First-principles data

ωB97X-D3(BJ) run on transition state of the gas-phase silylation NbH3Cp2 + SiH4 → NbH2(SiH3)Cp2 + H2, singlet path finished: Nb-H distance (breaking bond) = 2.09 Å, Nb-H Mayer bond order (breaking bond) = 0.22, H-Si distance (breaking bond) = 1.73 Å, H-Si Mayer bond order (breaking bond) = 0.50, Nb-Si distance (forming bond) = 2.94 Å, Nb-Si Mayer bond order (forming bond) = 0.43